Calculated properties

optB88-vdW gives Zr3CN2 [P-3m1] (remark: doubtful: it includes the strain energy of another functional's geometry) an energy of formation of -1.68 eV per atom. r²SCAN+rVV10 gives the (110) facet of cubic BSb (boron antimonide) [F-43m] (9.3-Å-thick slab) an electron affinity of 4.56 eV. PBE predicts that a sheet of MgCd3I8 has an ionization potential of 6.41 eV. r2SCAN predicts that a sheet of SnPt2S2Se4 [C2] (2 layers) has an electron affinity of 4.56 eV. PBE predicts that the (001) facet of cubic Fe (iron) [Fm-3m] (6.8-Å-thick slab) has a work function of 4.83 eV. When Fe (bcc, Im-3m) is measured, the work function is 4.68 eV (single crystal, (001) face). PBE gives a neutral S interstitial in Pb7S6Se [C2/m] (28-atom cell, from the pure elements) a defect formation energy of 1.39 eV. LAK gives a neutral rhodium interstitial (Rh_i) in cubic Rh (rhodium) [Fm-3m] (27 atoms per supercell, pure elements as reference) (remark: doubtful: it includes the strain energy of another functional's geometry) a defect formation energy of 10.12 eV. PBE+D4 predicts that the trigonal KTlCl2(10-10) surface [P-3m1] (3.7-Å-thick slab) has an electron affinity of 2.39 eV. PW91 gives a sheet of HfPtSe3Te (remark: doubtful) a work function of 4.42 eV. PBEsol gives the cubic zinc sulfide(110) surface (11.4-Å-thick slab) a surface energy of 0.53 J/m². r²SCAN+D4 gives trigonal ordered In0.5Al0.5Sb [P3m1] a computed smallest direct gap of 0.914 eV. LDA gives a neutral As vacancy (site 6 of 7) in Ga4Al3As7 [R3m] (56-atom cell, from the pure elements) (remark: doubtful: it includes the strain energy of another functional's geometry) a defect formation energy of 3.98 eV.